Computed values

| compound | symmetry | theory | result |
|---|---|---|---|
| Tm2Mo2C3 | C2/m, no. 12 | r²SCAN | elastic constant (C44) 82.4 GPa; elastic constant (C55) 80.6 GPa; elastic constant (C66) 92.4 GPa; elastic constant (C15) -34.4 GPa; elastic constant (C25) 1.6 GPa; elastic constant (C35) 0.1 GPa |
| C7H8BrNO2 | P21/c, no. 14 | r²SCAN+rVV10 | energy above hull 167 meV/atom; cohesive energy 4.81 eV/atom; density 1.87 g/cm³ |
| Sr4LaSe5 | I4/mmm, no. 139 | r²SCAN+rVV10 | colour CIELAB (L*) 41; colour CIELAB (a*) -3; colour CIELAB (b*) -9; colour CIELAB (C*) 9 |
| K2PtP2 | Cmcm | r²SCAN+rVV10 | electron density of states mass 3.3 m_e; effective density of conduction states at 300 K 1.5e+20 per cm³; distance to the next conduction band 0.00 eV; hole mass 0.41 m_e; hole density of states mass 3.8 m_e; effective density of valence states at 300 K 1.9e+20 per cm³ |